With DD-PBE0 on HSE06 geometries, we obtain for C on Si's site next to Zn on Si's site in diamond cubic Si (space group Fd-3m) (charge 0, spin 1, about C3v symmetry, nucleus: Si with 4 Si at 2.35 to 2.37 Å, 2.35 Å from the atom with the most spin, mean of 6 alike) (remark: the isotropic part lacks core polarization) an isotropic ²⁹Si hyperfine coupling a of -3.73 MHz and an axial ²⁹Si hyperfine coupling b (A∥ = a + 2b) of -2.41 MHz. With PBEsol on HSE06 geometries, we obtain for a vacancy of C in 3C-SiC (space group F-43m) (3C polytype, charge +1, spin 1/2, about Cs symmetry, nucleus: Si with 3 C at 1.86 to 1.90 Å, with the most spin) (remark: not a gapped ground state in this method; the isotropic part lacks core polarization) an isotropic ²⁹Si hyperfine coupling a of -52.4 MHz and an axial ²⁹Si hyperfine coupling b (A∥ = a + 2b) of -7.26 MHz. With PBEsol on HSE06 geometries, we obtain for Mg on Si's site next to interstitial H in β-Si3N4 (space group P63/m) (charge 0, spin 1/2, about Cs symmetry, nucleus: Si with 4 N at 1.72 to 1.74 Å, 1.74 Å from the atom with the most spin) (remark: the isotropic part lacks core polarization) an isotropic ²⁹Si hyperfine coupling a of 18.9 MHz and an axial ²⁹Si hyperfine coupling b (A∥ = a + 2b) of -0.20 MHz.